First-principles data

At the r²SCAN+rVV10 level, the etch step (*Ge)SiI3 + H2O(g) → *GeH + SiI3(OH)(g) (H2O breaking the last Si-Ge back bond) on hydrogen-terminated germanium (111) with one Ge-H bond per top-layer atom (A_cell = 1.25 nm²) (remark: not checked against measurements) shows an adsorption energy before reaction (negative if bound) of -0.24 eV, a reaction energy (from the separated reactants to the separated products) of -0.31 eV, a reaction energy (from the separated reactants to the adsorbed products, before desorption) of -0.71 eV and a desorption energy of the gaseous product of 0.40 eV.

At the r²SCAN+rVV10 level, the ligand transfer F* + Si(CH3)4 → CH3* + SiF(CH3)3, which hands CH3 to a top Li atom (originally bonded to 5 F) on LiF(100) (1.18 nm² slab cell) (remark: not checked against measurements) shows an adsorption energy before reaction (negative if bound) of -0.32 eV, a reaction energy (from the separated reactants to the separated products) of 1.95 eV and a reaction energy (from the separated reactants to the adsorbed products, before desorption) of 2.63 eV.

At the r²SCAN+rVV10 level, the reaction H2 → H* + H* (dissociative adsorption) on adsorbate-free MgO(100) (in-plane supercell area 1.41 nm²) (remark: not checked against measurements) shows an adsorption energy before reaction (negative if bound) of -0.08 eV.

According to rev-vdW-DF2//r²SCAN+rVV10, the reaction O-H* + Si(NMe2)4 → O-Si(NMe2)3* + HNMe2 (first ligand exchange) on OH-terminated α-cristobalite SiO2(101) with 4.9 OH nm⁻² as single silanols (A_cell = 1.63 nm²) (remark: not checked against measurements) has an adsorption energy before reaction (negative if bound) of -0.90 eV, a reaction energy (from the separated reactants to the separated products) of -1.19 eV, a reaction energy (from the separated reactants to the separated products, at the best site found) of -1.28 eV, a reaction energy (from the separated reactants to the adsorbed products, before desorption) of -1.47 eV and a desorption energy of the gaseous product of 0.28 eV.